DFT results

Compound & Space group & Theory & Remark & Bulk modulus [GPa] \\
\hline
Nb₅W₄Cr & #123 & PBEsol & - & 242 \\
Zr₂FeCoNi₂GaAl & #25 & SevenNet-0 (machine-learned potential) & - & 153 \\
TeS & #1 & PBEsol & - & 26 \\
MgZn₂O₃ & #156 & PBEsol & - & 136 \\
Cs₂Cd₂SbBi & #99 & PET-OMAD-S (machine-learned potential) & - & 17 \\
In₃ScO₆ & #148 & PBEsol & - & 161 \\
ordered Nb₀.₇₅Ta₀.₂₅Mo & #123 & MACE-MPA-0 (machine-learned potential) & - & 259 \\
CrMn2Ir & Fm-3m & PET-OMat-S (machine-learned potential) & doubtful: the cell is unstable against strain in DFT & 188 \\